Simulation summary

Crystal  System  Theory  Remark  Result
aqueous-phase reaction of two molecules of HF with the low-k SiCOH model cluster Si(OH)₂F–CH₃ that breaks the Si–C bond  3 additional explicit water molecules, 1 M preassociated etchant, associative pathway  ωB97M-V/SMD//B3LYP-D4  this method missed its lab check; B3LYP-D4 and ωB97M-V disagree, so the saddle may be misplaced  Gibbs energy barrier at 25 °C (largest rise from the reactants or any minimum reached first) 138.2 kJ/mol; log10 of the Eyring rate per bond in s⁻¹ (25 °C, 1 mol/L of preassociated etchant) -11.4
aqueous scission of the germanium–silicon bond in Ge(OH)₃-SiH₃ (a molecular model for SiGe) by HF in the presence of H₃O⁺  3 extra explicit H2O, [preassociated etchant] = 1 M, associative alternative to the lowest-energy path found  ωB97M-V/SMD//B3LYP-D4  this method missed its lab check; ωB97M-V's barriers for Ge and SiGe are far above those from measured etch rates  Gibbs energy barrier at 25 °C (largest rise from the reactants or any minimum reached first) 196.8 kJ/mol
aqueous Zr(OH)₃-OZr(OH)₃ + HF reaction (Zr–O cleavage, ZrO₂ cluster model)  6 additional explicit water molecules, 1 M etchant, alternative to the lowest pathway found, incoming group binds to the metal first  r²SCAN-D4/SMD//B3LYP-D4  this method missed its lab check; the vibrations don't confirm a saddle; the metal has fewer neighbors than in many solids, so may react far more easily than its film; the metal may hold too few waters; ωB97M-V's barriers on metals are below measured ones; forms with a further bridge, which can be much lower, were left out  Gibbs energy barrier at 25 °C (largest rise from the reactants or any minimum reached first) 40.5 kJ/mol
the aqueous cleavage of the Mo-O bond of MoO2(OH)-OMoO2OH (a cluster model of MoO3) by Cl⁻  3 further explicit waters, etchant at 1 mol/L, a path on which the metal first binds the new group  r²SCAN-D4/SMD//B3LYP-D4  this method missed its lab check; the vibrations don't confirm a saddle; the metal has fewer neighbors than in many solids, so may react far more easily than its film; the metal may hold too few waters; ωB97M-V's barriers on metals are below measured ones; forms with a further bridge, which can be much lower, were left out  Gibbs energy barrier at 25 °C (largest rise from the reactants or any minimum reached first) 29.3 kJ/mol; log10 of the Eyring rate per bond in s⁻¹ (25 °C, 1 mol/L of etchant) 7.7
reaction of the F⁻ ion with Si(SiH₃)₃-H (a cluster model of Si) in water that breaks the Si-H bond  4 additional explicit H₂O, etchant at 1 mol L⁻¹, associative reaction path  PBE0-D3(BJ)/SMD//B3LYP-D4  this method missed its lab check  Gibbs energy barrier at 25 °C (largest rise from the reactants or any minimum reached first) 121.8 kJ/mol; log10 of the Eyring rate per bond in s⁻¹ (25 °C, 1 mol/L of etchant) -8.5
the aqueous cleavage of the Si-H bond of Si(SiH3)(OH)2-H (a cluster model of silicon) by OH⁻ with N(CH3)4⁺  3 further explicit waters, etchant at 1 mol/L, its parts already together, associative path  ωB97M-V/C-PCM//B3LYP-D4  this method missed its lab check  Gibbs energy barrier at 25 °C (largest rise from the reactants or any minimum reached first) 43.9 kJ/mol; log10 of the Eyring rate per bond in s⁻¹ (25 °C, 1 mol/L of preassociated etchant) 5.1
aqueous scission of the silicon–oxygen bond in SiH₂(GeH₃)-OH (a molecular model for SiGe) by HF in the presence of H₃O⁺  3 additional explicit water molecules, 1 M preassociated etchant, associative pathway  LC-ωPBE-D3(BJ)/SMD//B3LYP-D4  this method missed its lab check  Gibbs energy barrier at 25 °C (largest rise from the reactants or any minimum reached first) 45.5 kJ/mol; log10 of the Eyring rate per bond in s⁻¹ (25 °C, 1 mol/L of preassociated etchant) 4.8
Ge–Ge oxidation by H₂O₂(aq) in the GeH(GeH₃)₂-GeH₃ cluster model of Ge  single-step oxidation in 1 M etchant, 3 extra water molecules treated explicitly  PBE0-D3(BJ)/SMD//B3LYP-D4  this method missed its lab check; another saddle is lower in this method; ωB97M-V's barriers for Ge and SiGe are far above those from measured etch rates  Gibbs energy barrier at 25 °C (largest rise from the reactants or any minimum reached first) 167.7 kJ/mol; log10 of the Eyring rate per bond in s⁻¹ (25 °C, 1 mol/L of etchant) -16.6